DFT results

Q: What does r²SCAN+rVV10 give for Y8Ge3TeSe4 (R-3m)?
A: The Ge-site V_zz is -1.00 ×10²¹ V/m², the EFG asymmetry parameter η at the Ge site is 0.47, the absolute value of eQV_zz/h at the germanium nucleus is 4.76 MHz, the max. NQR freq. (Ge) is 0.778 MHz, the Te-site V_zz is 2.74 ×10²¹ V/m² and the EFG asymmetry parameter η at the Te site is 0.00.

Task: estimate the r²SCAN result for RhPa2C2 (I4/mmm).
Answer: 400–700 nm absorption cross section per volume of a sphere in water in the small-particle limit 10 μm²/μm³ and 700–1350 nm absorption cross section per volume of a sphere in water in the small-particle limit 5.3 μm²/μm³